Simulation summary

At the DFT (LDA) level, a Pb3Se2Te(110) slab (P2/m) (3.8 Å film) shows a valence band maximum below the vacuum level of 4.26 eV.
According to DFT (LDA), Hf2Se3 (R-3) has a density of states within about 0.4 eV of the Fermi energy of 0.439 states/eV per atom.
At the DFT (r2SCAN) level, Pb2Ti6O (P-3m1) shows a volume per atom of 16.5 Å³/atom.
According to r2SCAN+rVV10, a Cl substitutional on F (Cl_F) (next to 1 V) in VCs2F4 (I4/mmm) (1 in 20) (remark: not the ground state) has a computed largest E_g near the Fermi energy of 1.916 eV and a computed highest occupied to lowest unoccupied eigenvalue gap of 1.916 eV.
At the PET-OMat-S (machine-learned potential) level, the neutral H interstitial (H_i) in PtZrSe2Te2 (P-3m1) (24-atom cell, from the pure elements) (remark: doubtful: it includes the strain energy of another functional's geometry) shows an E_f of 0.71 eV.
According to HSE06+D3(BJ), a sheet of Sn3Ge2Se10 (C2/m) (1 layer) has an electron affinity of 5.41 eV.
At the DFT-PBEsol level, the (11-20) surface of NaPrS2 (R-3m) (4.1 Å film) shows a magnetic moment of 0.50 Bohr magnetons per atom.
At the r2SCAN+D3(BJ) level, Po2Bi2Se (R-3m) shows a cell length a of 4.370 angstrom and a c-axis length of 31.11 angstrom.
According to PET-OMat-S (machine-learned potential), Mn4NbP2 (P42/mnm) has a volume per atom of 12.0 Å³/atom.
According to hybrid DFT (HSE06), a Ca substitutional on Zn (Ca_Zn) (site 2 of 2) in Ta2Zn3O8 (C2/c) (1 in 6) has a substitutional energy of -3.16 eV.
At the hybrid DFT (HSE06) level, neutral Ca on the Zn site (Ca_Zn) in ZnRh3Ca2 (R-3m) (24-atom cell, from the pure elements) (remark: doubtful: it includes the strain energy of another functional's geometry) shows an E_f of 1.77 eV.
At the DFT (r2SCAN) level, ordered ScTi3As1.5P0.5 (Amm2) shows a volume per atom of 16.6 Å³/atom.
At the hybrid DFT (HSE06) level, MgCd3HgTe5 (Cm) shows a computed E_g^dir of 1.393 eV.
At the DFT (r2SCAN) level, a neutral Co-on-Ni antisite in Co5Ni2Al7 (C2/m) (28-atom cell) shows a maximum host-atom displacement of 0.025 angstrom.
According to DFT (r2SCAN), Cs2Te3 (Cmc21) has a computed largest E_g near the Fermi energy of 0.775 eV and a computed highest occupied to lowest unoccupied eigenvalue gap of 0.775 eV.
At the DFT (r2SCAN) level, a TaTi2Hf3N6(010) slab (C2/m) (4.7 Å film) shows a work function φ of 3.37 eV.
At the DFT (r2SCAN) level, a FeScC2(100) slab (P4/nmm) (6.6 Å film) shows a work function φ of 3.64 eV.
At the hybrid DFT (HSE06) level, Ag2CaSe2 (P-3m1) shows a cell length a of 4.362 angstrom, a c-axis length of 7.087 angstrom, a theoretical density of 5.883 g/cm3, a nearest-neighbor distance averaged over all atoms of 2.795 angstrom and a shortest interatomic distance of 2.747 angstrom.
At the DFT (LDA) level, a (110)-oriented film of AlGd (about 8 Å thick, with In for the outermost Al) shows a magnetic moment of 3.67 Bohr magnetons per atom.
At the DFT (r2SCAN) level, a Ni2Si(100) slab (P4/nmm) (11.9 Å film) shows a surface energy of 2.02 J m⁻².
According to SevenNet-l3i5 (machine-learned potential), a Ni2Pd3Co2(11-20) slab (R3m) (3.9 Å film) has a surface energy of 1.71 J m⁻².
At the HISS level, an isolated sheet of GaSe2 (P-1) (2 layers) shows an electron effective mass of 0.29 mₑ.
At the rev-vdW-DF2 level, CuZr2Hf (P4/mmm) shows a density of states within about 0.4 eV of the Fermi energy of 0.885 states/eV per atom.
According to DFT (LDA), a SnGa5Ti4(110) slab (P4/m) (17.9 Å film) (remark: doubtful: it includes the strain energy of another functional's geometry) has a surface energy of 2.13 J m⁻².
At the HSE06+D3 level, an isolated sheet of PtSn2HfSe8 (Cm) (1 layer) shows an electron affinity of 4.64 eV.
At the hybrid DFT (HSE06) level, a Sb substitutional on As (Sb_As) (next to 4 Y and 2 Zr) in ZrY3As4 (Cmmm) (1 in 16) shows a substitutional energy of 1.12 eV.
At the AK13 level, SrSb2O6 (C2/m) (remark: doubtful) shows a directional harmonic mean hole mass ⟨1/m_h*⟩⁻¹ of 4.121 mₑ.
According to TPSS, TiNb2Ta2C5 (C2/m) has a density of states within about 0.4 eV of the Fermi energy of 0.322 states/eV per atom.
At the r2SCAN+SOC level, GaZn2CuY4 (R-3m) (remark: doubtful: it includes the strain energy of another functional's geometry) shows a formation energy from the elements of -0.43 eV atom⁻¹.
At the DFT (r2SCAN) level, the neutral H interstitial (H_i) in FeLaCa2O6 (R-3) (40-atom cell) (remark: not the ground state) shows a net magnetic moment of the simulation cell (spin only) of 13 μB and a max. atomic spin moment m_s of 3.179 μB.
According to MACE-MPA-0 (machine-learned potential), SrMg2Sb2O8 (P-3) has a formation energy from the elements of -2.13 eV atom⁻¹.
At the PBEsol+DMFT level, a neutral C-on-N antisite (site 1 of 3) in Ta2V2CN3 (P3m1) (32-atom cell) shows a maximum dynamically screened moment of a d shell in the paramagnetic state of 0.439 μB and a largest unscreened (instantaneous) d-shell local moment of 1.786 μB.